tetragonal Li7N4V (#137), neutral Vac_Li defect (next to 5 Li, 4 N and 1 V), 48 atoms/cell / r2SCAN meta-GGA / calculated widest gap near the Fermi level 2.480 eV / calculated gap between filled and empty levels 0.000 eV
orthorhombic AgAu7Hf8In8 (#42), near configuration / PET-OMAD-S (machine-learned potential) / interaction energy of the pair (negative for attraction) -0.001 eV
monoclinic Ba2BrCIN2 (#8), neutral N_Br defect, 28 atoms/cell / DFT-LDA (remark: doubtful: differences from other cells or methods may come from unequal k-meshes, smearings or other settings) / largest spin moment on one atom 1.163 μB
trigonal Ba2Sr7 (#162), neutral V_Ba defect, 27 atoms/cell / rev-vdW-DF2 (remark: doubtful: the moment doesn't fit the electron count, so bands are partly filled on this k-mesh) / net spin moment of the cell 2.104 μB / largest spin moment on one atom 0.015 μB
tetragonal AlAu5Mn (#123), Co_Mn defect, 1 out of 4 / GGA-PBEsol / density of states within about 0.4 eV of the Fermi level 0.481 states/eV per atom / spin polarisation near the Fermi level 18.92 % / net spin moment of the cell 2.635 μB / largest spin moment on one atom 4.246 μB
monoclinic AlIn2N6Sc3 (#10) / HSE06 hybrid DFT / energy of formation -1.08 eV/atom
CuIrS2, (11-20) thin film, about 14 Å thick, orientation given in the ordered crystal's axes, with rhodium in place of the outermost iridium / BLYP / calculated smallest direct gap 0.180 eV
tetragonal InLa3Mg2 (#123), (1 1 0) facet, 13.8 Å slab / r2SCAN meta-GGA / density of states within about 0.2 eV of the Fermi level 0.960 states/eV per atom
tetragonal CN3Nb2Ti2 (#123), (1 1 0) facet, 10.8 Å slab / HISS / calculated band gap 0.00 eV
tetragonal AlMn2Ti (#123) / r²SCAN+rVV10 (remark: doubtful) / density of states within about 0.4 eV of the Fermi level 0.553 states/eV per atom / spin polarisation near the Fermi level -32.02 % / largest spin moment on one atom 2.581 μB
orthorhombic AsSSc3Se (#44) / r2SCAN meta-GGA / volume 19.5 Å³/atom
rhombohedral AuCu3NiZr (#160) / EAM (force field) / volume 13.7 Å³/atom